Simulation summary

When orthorhombic CsTl$_2$TaO$_4$ (Imm2) is calculated with r2SCAN, the average electron effective mass is 0.60 m_e.
We ran r2SCAN on monoclinic NaYZrS$_4$ (P2/m) and found that its average electron effective mass is 0.72 m_e.
We ran r2SCAN on Li3CeBi2Se6 (C2/m) and found that its average electron effective mass is 1.80 m_e.
When monoclinic C$_5$H$_8$N$_2$O$_3$ (P2$_1$) is calculated with r2SCAN+rVV10, the average electron effective mass is 4.30 m_e.
When rhombohedral HgP$_2$ (R3m) is calculated with r2SCAN+rVV10, the average electron effective mass is 0.23 m_e.
We ran r2SCAN+rVV10 on Hg3GeTe2F6 (C2/m) and found that its average electron effective mass is 0.44 m_e.
When orthorhombic YCoS$_3$ (Pnma) is calculated with r2SCAN, the average electron effective mass is 1.10 m_e.
When Ba4ErRu3O12 (Cm) is calculated with r2SCAN, the average electron effective mass is 7.50 m_e.
When rhombohedral La$_2$MgSnO$_6$ (R$\bar{3}$) is calculated with r2SCAN, the average electron effective mass is 1.80 m_e.
We ran r2SCAN on monoclinic KMg$_2$AlF$_8$ (C2/m) and found that its average electron effective mass is 0.59 m_e.
We ran r2SCAN+rVV10 on hexagonal Ti$_2$At$_3$Cl$_3$ (P$\bar{6}$2m) and found that its average electron effective mass is 6.70 m_e.
We ran r2SCAN+U on MgMnO2 (R-3m) and found that its average electron effective mass is 0.35 m_e.